DFT results

- ionizing electron–CF3CHO collision producing CF3 + HCO⁺ + 2e in the gas phase, parent molecule: trifluoroacetaldehyde: PBE0-D3(BJ)//ωB97X-D3(BJ) thermodynamic threshold (T = 0 K) 11.78 eV
- reaction SOBr2(g) + e⁻ → SBr2⁺(g) + O(g) + 2e⁻: B2GP-PLYP-D3(BJ)//ωB97X-D3(BJ) (remark: not checked against measurements) thermodynamic threshold (T = 0 K) 13.25 eV
- the gas-phase ion-pair formation e⁻ + B(OEt)3 → B(OEt)2⁺ + OEt⁻ + e⁻: r2SCAN-D4//ωB97X-D3(BJ) (remark: not checked against measurements) thermodynamic threshold (T = 0 K) 9.73 eV
- gas-phase dissociative electron attachment e⁻ + ZrCpCl2 → ZrCl2⁻ + Cp: r2SCAN-D4//ωB97X-D3(BJ) (remark: not checked against measurements) thermodynamic threshold (T = 0 K) 3.25 eV
- the gas-phase dissociative ionization e⁻ + TiCl3(NC4H8) → TiCl3⁺ + NC4H8 + 2 e⁻, ligand: pyrrolidino: B2GP-PLYP-D3(BJ)//ωB97X-D3(BJ) (remark: not checked against measurements) thermodynamic threshold (T = 0 K) 12.19 eV
- the gas-phase dissociative ionization e⁻ + GeCl(NMe2)2 → GeCl(NMe2)⁺ + NMe2 + 2 e⁻: B2GP-PLYP-D3(BJ)//ωB97X-D3(BJ) (remark: not checked against measurements) thermodynamic threshold (T = 0 K) 9.36 eV
- the gas-phase dissociative electron attachment e⁻ + NHCl → NCl + H⁻: B2GP-PLYP-D3(BJ)//ωB97X-D3(BJ) (remark: not checked against measurements) thermodynamic threshold (T = 0 K) 2.71 eV
- process CoFCl2(g) + e⁻ → CoCl2(g) + F⁺(g) + 2e⁻: B2GP-PLYP-D3(BJ)//ωB97X-D3(BJ) (remark: not checked against measurements) thermodynamic threshold (T = 0 K) 19.99 eV
- gas-phase dissociative electron attachment e⁻ + MoCp(OMe) → MoCp + OCH3⁻: PBE0-D3(BJ)//ωB97X-D3(BJ) (remark: not checked against measurements) thermodynamic threshold (T = 0 K) 3.36 eV
- gas-phase dissociative ionization e⁻ + InH2(NMe3) → InH2 + NMe3⁺ + 2 e⁻: ωB97M-V//ωB97X-D3(BJ) (remark: not checked against measurements) thermodynamic threshold (T = 0 K) 8.49 eV
- process AlFBr2(g) + e⁻ → AlFBr(g) + Br⁺(g) + 2e⁻: CCSD(T)//ωB97X-D3(BJ) (remark: not checked against measurements) thermodynamic threshold (T = 0 K) 15.92 eV
- gas-phase dissociative electron attachment e⁻ + MoO2Cl(NEtMe) → MoO2Cl + NEtMe⁻: ωB97M-V//ωB97X-D3(BJ) (remark: not checked against measurements) thermodynamic threshold (T = 0 K) 2.97 eV
- gas-phase dissociative electron attachment e⁻ + CuCp(OH) → CuCp⁻ + OH: r2SCAN-D4//ωB97X-D3(BJ) (remark: not checked against measurements; the double hybrid and the other functionals disagree; a structure keeps a stray imaginary mode) thermodynamic threshold (T = 0 K) 2.36 eV
- the gas-phase dissociative ionization e⁻ + SiBr(NMe2)2 → Si(NMe2)2 + Br⁺ + 2 e⁻: r2SCAN-D4//ωB97X-D3(BJ) (remark: not checked against measurements) thermodynamic threshold (T = 0 K) 14.34 eV
- the gas-phase dissociative ionization e⁻ + MoO2Cl2(py) → MoO2Cl(py) + Cl⁺ + 2 e⁻, py: pyridine: r2SCAN-D4//ωB97X-D3(BJ) (remark: not checked against measurements) thermodynamic threshold (T = 0 K) 16.48 eV
- gas-phase EI fragmentation pathway Ga(O2CH)3 + e⁻ → [Ga(O2CH)2]⁺ + O2CH + 2e⁻: r2SCAN-D4//ωB97X-D3(BJ) (remark: not checked against measurements) thermodynamic threshold (T = 0 K) 11.53 eV